Relaxed structures from a DFT study of the aqueous oxidation of the Si-Sn bond of SiH3-SnH3 (a cluster model of SiGeSn) by HO2⁻; 3 further explicit waters, multistep oxidation

They can include metastable forms and fragments. Learned potentials proposed many of the starting structures.

An intermediate (13 H, 5 O, 1 Si and 1 Sn atoms, charge -1, singlet), relaxed in B3LYP-D4 in a continuum of water:
20
pbc="F F F"
Si -1.678 1.659 1.582
Sn -1.43 -0.763 -1.98
O -0.079 1.126 1.425
O 0.142 0.11 2.443
O 0.368 -2.03 0.933
O 1.72 1.029 -0.737
O 2.825 -1.409 -0.128
H -1.781 2.683 0.521
H -1.868 2.245 2.928
H -2.612 0.534 1.372
H -0.1 0.286 -2.632
H -2.535 0.653 -1.862
H -1.996 -1.136 -3.65
H 1.116 1.1 0.033
H 1.27 -1.913 0.538
H -0.241 -1.873 0.178
H 2.509 -0.513 -0.41
H 1.119 0.811 -1.479
H 3.036 -1.873 -0.953
H 0.218 -0.728 1.879
